Crystal, Symmetry, Method, Result
hexagonal PuBr2, #186, r2SCAN+rVV10, E_form -1.78 eV per atom
monoclinic RaSr4Se5, #12, HSE06, "computed smallest direct band-gap energy Eg,dir 3.45 eV; computed E_gap with SO coupling 2.86 eV; computed direct gap Eg,dir with spin-orbit coupling included 3.29 eV"
trigonal CsTlWBr6, #163, r2SCAN+U+rVV10, W-projected spin moment magnitude from a calculation with spin-orbit coupling 1.37 μB; total spin magnetization with SOC 1.94 μB per formula unit
orthorhombic Fr2CuCrSe4, #70, r2SCAN+rVV10, average volume of francium atoms by Bader partitioning 42.4 Å³; average volume of copper atoms by Bader partitioning 14.4 Å³; average volume of chromium atoms by Bader partitioning 11.3 Å³; average volume of selenium atoms by Bader partitioning 36.8 Å³
tetragonal MgPt2Cu, #123, r²SCAN, incompressibility 173 GPa
tetragonal Y2MnO2Se2, #115, r²SCAN, volume 19.0 Å³ per atom
Sc2MgZn3, P-3m1, r²SCAN, bare intraband plasma frequency ħω_p 3.54 eV; ħω of the lowest plasmon 13.19 eV; solar absorptivity of the opaque material 42 %; daylight transmission at 10 nm thickness 28 %; energy width ΔE of the hyperbolic window 0.00 eV; average interband contribution to Im(ε) in the 800–2500 nm range 37
La5Mg2In, I4/mmm, r²SCAN, magnetization M 0.00 Bohr magnetons per atom